Simulation summary

Compound	Symmetry	System	Theory	Remark	Result
wurtzite GaN	P63mc	In on Ga's site next to a vacancy of N, charge +1	r2SCAN	the vacancy's electrons may be shared out unevenly	average Bader charge of 2 Ga atoms 2.4 Å from the defect center 1.33 e; net Bader charge of one gallium atom located 2.5 Å from the centre of the defect 1.38 e; average Bader charge of 3 N atoms 2.6 Å from the defect center -1.59 e; net Bader charge of one nitrogen atom located 3.1 Å from the centre of the defect -1.60 e; net Bader charge of one gallium atom located 3.1 Å from the centre of the defect 1.62 e; average Bader charge of 3 N atoms 3.3 Å from the defect center -1.59 e
one additional Ga atom in normal-density a-SiO2 (bond-switching model)	-	charge +2, mean over cells' lowest sites	r2SCAN	the glass is a bond-switching model	QTAIM charge of Ga 1.44 e; total magnetic moment 1 Bohr magnetons
gallium arsenide (GaAs)	-	gallium interstitial, charge +1, atom: Ga with 4 Ga at 2.64 Å and 6 As at 2.88 Å, part of the defect	r2SCAN	-	ground-state q_Bader(Ga) 0.32 e; Bader charge difference Δq of Ga (defective minus pristine crystal) -0.35 e
hydroxylated α-Al2O3(0001) slab carrying 15.3 bridging OH groups per square nanometer of surface	-	Ga atom (in C4H10Ga; bonded to 2 C, and to 2 O of the surface) of the adsorbed product of the step O-H* + GaEt3 → O-GaEt2* + C2H6, coverage 0.73 per nm²	r2SCAN on r2SCAN+rVV10 geometries	the product may have lower forms	ground-state partial charge on Ga from Bader analysis 1.50 e; QTAIM charge of Ga in the presence of the core hole, including the hole's charge 1.80 e; increase in the adsorbate's Bader electron population with the core hole (an overestimate of the charge transfer) 0.24
β-gallium(III) oxide	C2/m, monoclinic	oxygen-site carbon complexed with oxygen-site nitrogen, charge +1, on the O site with 3 Ga at 1.84 to 1.94 Å	r2SCAN	-	Bader charge of one Ga atom 2.3 Å from the defect center (lower value of the 2 types at that distance) 1.69 e; Bader charge of one Ga atom 2.3 Å from the defect center (higher value of the 2 types at that distance) 1.83 e; Bader charge of one Ga atom 2.4 Å from the defect center (lower value of the 2 types at that distance) 1.83 e; Bader charge of one Ga atom 2.4 Å from the defect center (higher value of the 2 types at that distance) 1.94 e; average Bader charge of 4 O atoms 2.8 Å from the defect center -1.30 e; average Bader charge of 2 Ga atoms 3.1 Å from the defect center 1.91 e
molybdenum (Mo)	Im-3m, cubic	Ga substituting for Mo at the unstable stacking fault for 1/2[11-1] slip on (112)	r2SCAN	-	Bader charge of Ga at the site nearest the fault plane -0.30 e; distance between gallium and its closest atom, for Ga on the site nearest the fault plane 2.679 angstrom; gallium Bader net charge away from the fault (bulk-like site) -0.22 e; Ga nearest-neighbour distance far from the fault plane 2.755 angstrom; relaxation volume far from the fault -1.2 Å3
zinc oxide (ZnO)	-	zinc-site gallium complexed with zinc-site magnesium, charge +1, atom: Ga with 4 O at 1.87 to 1.88 Å, part of the defect	r2SCAN	-	ground-state q_Bader(Ga) 1.86 e
clean TiN(100)	-	Ga atom (bonded to 3 C, and to N of the surface) of intact adsorbed GaEt3, coverage 0.86 per nm²	r2SCAN on r2SCAN+rVV10 geometries	the hole is probably overscreened in this small cell	QTAIM charge of Ga in the presence of the core hole, including the hole's charge 1.47 e; increase in the adsorbate's Bader electron population with the core hole (an overestimate of the charge transfer) 0.47
interstitial Ga in a-SiCN:H with 21 at.% H	-	charge +2, mean over cells' lowest sites	r2SCAN	the glass is a bond-switching model; the guest binds to a flaw of the glass in some cells	QTAIM charge of Ga 1.40 e; total magnetic moment 1 Bohr magnetons
amorphous SiO2 with 4.1 Si-CH3 per nm²	-	Ga atom (in a molecule with no bond to the surface; bonded to 3 C) of intact adsorbed GaEt3, coverage 0.69 per nm²	r2SCAN on r2SCAN+rVV10 geometries	one small patch, and a learned potential made the glass	ground-state partial charge on Ga from Bader analysis 1.26 e; QTAIM charge of Ga in the presence of the core hole, including the hole's charge 1.52 e; increase in the adsorbate's Bader electron population with the core hole (an overestimate of the charge transfer) 0.09
one Ga atom on suspended single-layer 1H-WS2 with a vacancy cluster of one W plus three nearest-neighbour S atoms, cut from the top face	-	where it lands from below	r2SCAN+rVV10	-	QTAIM charge of Ga 0.49 e; Hirshfeld magnetic moment of Ga 0.07 Bohr magnetons; total magnetic moment 1 Bohr magnetons; nearest-neighbor Ga–S distance 2.74 angstrom; nearest-neighbor Ga–W distance 3.32 angstrom
p(2×2) asymmetric-dimer reconstruction of clean Ge(100)	-	Ga atom (in C2H6Ga; bonded to 2 C, and to Ge of the surface) of reacted GaMe3 (split into C2H6Ga (on Ge) and CH3 (on Ge)), coverage 0.78 per nm²	r2SCAN on r2SCAN+rVV10 geometries	other products may be lower	ground-state partial charge on Ga from Bader analysis 0.98 e; QTAIM charge of Ga in the presence of the core hole, including the hole's charge 0.99 e; increase in the adsorbate's Bader electron population with the core hole (an overestimate of the charge transfer) 0.66
clean Ru(0001) surface	-	Ga atom (bonded to 3 C, and to 3 Ru of the surface) of intact adsorbed GaEt3, coverage 0.99 per nm²	r2SCAN on r2SCAN+rVV10 geometries	at best metastable, as a reacted form is lower	ground-state partial charge on Ga from Bader analysis 1.02 e; QTAIM charge of Ga in the presence of the core hole, including the hole's charge 1.11 e; increase in the adsorbate's Bader electron population with the core hole (an overestimate of the charge transfer) 0.77
Ir	Fm-3m	Ga on Ir's site at the coherent twin boundary on (111)	r2SCAN	-	Bader charge of Ga at the site nearest the fault plane 0.91 e; distance between gallium and its closest atom, for Ga on the site nearest the fault plane 2.721 angstrom; gallium Bader net charge away from the fault (bulk-like site) 0.93 e; Ga nearest-neighbour distance far from the fault plane 2.714 angstrom; relaxation volume far from the fault -0.1 Å3
rhodium metal (Rh)	Fm-3m, cubic	Ga substituting for Rh at the unstable stacking fault for 1/6[11-2] slip on (111)	r2SCAN	-	Bader charge of Ga at the site nearest the fault plane 0.65 e; distance between gallium and its closest atom, for Ga on the site nearest the fault plane 2.624 angstrom; gallium Bader net charge away from the fault (bulk-like site) 0.68 e; Ga nearest-neighbour distance far from the fault plane 2.682 angstrom; relaxation volume far from the fault 0.2 Å3
bare RuAl(110)	-	Ga atom (in C2H5Ga; bonded to C, and to 2 Ru and 2 Al of the surface) of reacted GaEt3 (split into C2H5Ga (on Al and Ru) and 2 × C2H5 (on Ru)), coverage 1.00 per nm²	r2SCAN on r2SCAN+rVV10 geometries	other products may be lower	ground-state partial charge on Ga from Bader analysis 0.46 e; QTAIM charge of Ga in the presence of the core hole, including the hole's charge 0.29 e; increase in the adsorbate's Bader electron population with the core hole (an overestimate of the charge transfer) 1.15
CuAu-I ordered InGaAs2	-	arsenic-site oxygen, In and Ga in alternate (001) planes (the real alloy is mostly random), charge +1, atom: Ga with 1 O at 1.94 Å and 3 As at 2.47 to 2.53 Å, 1.9 Å from the defect	r2SCAN	-	ground-state q_Bader(Ga) 0.95 e; Bader charge difference Δq of Ga (defective minus pristine crystal) 0.27 e
bare a-InGaZnO4	-	surface Ga atom (bonded to 3 O, and to Cl of the adsorbate; 1.2 Å below the adsorbate-free surface's top heavy atom) beside intact adsorbed TaCl5, coverage 0.86 per nm²	r2SCAN on r2SCAN+rVV10 geometries	one small patch, and a learned potential made the glass; partly dissociated, with a bond stretched by over 18%; a bond of the surface opens	ground-state partial charge on Ga from Bader analysis 1.85 e; QTAIM charge of Ga in the presence of the core hole, including the hole's charge 2.21 e
a-SiOC with 9% C and no H, with a single Ga interstitial	-	charge +3, mean over cells' lowest sites	r2SCAN	the glass is a bond-switching model	QTAIM charge of Ga 1.46 e; total magnetic moment 0 Bohr magnetons
single interstitial Ga atom in a-TaN	-	relaxed from the largest voids, mean over sites	r2SCAN	a learned potential made the glass	Ga Bader charge at the local minimum 0.12 e; volume enclosed by the zero-flux surfaces around Ga at its equilibrium site 14.8 Å3; local magnetic moment of Ga in the relaxed position 0.0 Bohr magnetons; equilibrium distance between Ga and the closest atom 2.15 angstrom
one Ga atom on free-standing graphene with a six-atom hole (one ring) whose 6 rim atoms are replaced by N	-	where it lands	r2SCAN+rVV10	-	QTAIM charge of Ga 0.76 e; Hirshfeld magnetic moment of Ga 0.00 Bohr magnetons; total magnetic moment 0 Bohr magnetons; nearest-neighbor Ga–N distance 2.38 angstrom
single Ga atom on freestanding pristine monolayer GaSe	-	where it lands	r2SCAN+rVV10	-	QTAIM charge of Ga 0.45 e; Hirshfeld magnetic moment of Ga 0.28 Bohr magnetons; total magnetic moment 1 Bohr magnetons; nearest-neighbor Ga–Se distance 2.86 angstrom
free-standing monolayer h-BN with a four-atom hole (one N and its three neighbours) whose 6 rim atoms are O-substituted, plus one adsorbed Ga atom	-	where it lands	r2SCAN+rVV10	-	QTAIM charge of Ga 0.10 e; Hirshfeld magnetic moment of Ga 0.76 Bohr magnetons; total magnetic moment 1 Bohr magnetons; nearest-neighbor Ga–O distance 2.89 angstrom; nearest-neighbor Ga–B distance 3.04 angstrom
an extra Ga atom in amorphous Ti42C17N41	-	relaxed from the largest voids, mean over sites	r2SCAN	a learned potential made the glass	Bader effective charge of Ga at the easiest hop's saddle, positive for electron loss 0.82 e; Bader volume of Ga at the saddle point of the lowest-barrier hop 14.5 Å3; magnetic moment of Ga at the easiest hop's saddle 0.0 Bohr magnetons; closest-atom distance from Ga at the transition state of the lowest-barrier diffusion hop 1.97 angstrom
pristine (010) facet of Pnma NiSi (smallest lattice constant b)	-	Ga atom (in Cl2Ga; bonded to 2 Cl, and to 2 Si of the surface) of reacted GaCl3 (split into Cl2Ga (on Ni and Si) and Cl (on Si)), coverage 0.89 per nm²	r2SCAN on r2SCAN+rVV10 geometries	the thin slab distorts; the surface is metastable, as it has a lower form; other products may be lower	ground-state partial charge on Ga from Bader analysis 0.90 e; QTAIM charge of Ga in the presence of the core hole, including the hole's charge 0.76 e; increase in the adsorbate's Bader electron population with the core hole (an overestimate of the charge transfer) 1.08
scandium trialuminide (Al3Sc)	Pm-3m, cubic	substitutional Ga solute on the Sc site at a coherent (111) twin boundary, a mirror twin	r2SCAN (VASP)	-	Bader charge of Ga at the site nearest the fault plane -0.5 e; d_min(Ga–Al) at the site closest to the fault plane 2.824 angstrom; off-site shift Δr(Ga) at the site closest to the fault 0.00 angstrom; gallium Bader net charge away from the fault (bulk-like site) -0.5 e; shortest Ga–Al bond length far from the fault 2.825 angstrom; Ga off-site displacement (far from the fault plane) 0.05 angstrom
nickel monoaluminide (NiAl)	Pm-3m, cubic	Ga substituting for Al at the (112) antiphase boundary, with a shift of 1/2[11-1]	r2SCAN	-	Bader charge of Ga at the site nearest the fault plane -0.12 e; distance between gallium and its closest atom, for Ga on the site nearest the fault plane 2.419 angstrom; gallium Bader net charge away from the fault (bulk-like site) 0.18 e; Ga nearest-neighbour distance far from the fault plane 2.482 angstrom; relaxation volume far from the fault 0.3 Å3
isolated Ga atom on substrate-free 1H-MoS2 single layer with a same-side S vacancy pair on nearest-neighbour sites of the upper face	-	where it lands from below	r2SCAN+rVV10	-	QTAIM charge of Ga 0.67 e; Hirshfeld magnetic moment of Ga 0.00 Bohr magnetons; total magnetic moment 1 Bohr magnetons; nearest-neighbor Ga–S distance 2.62 angstrom
aluminum nitride (AlN)	P6_3mc, hexagonal	decohesion at a (10-10) layer of gallium atoms substituting for aluminum, wurtzite structure, 1.62 Ga per nm² or 1 per 4 primitive cells of the plane, neutral cell, cut between atomic planes 1.79 Å apart, with Al and N outermost on both sides, with Ga in the crystal before cleaving	r2SCAN	-	q_Bader(Ga) 1.62 e; shortest Ga-N interatomic distance 1.941 angstrom; expansion perpendicular to the sheet 0.01 angstrom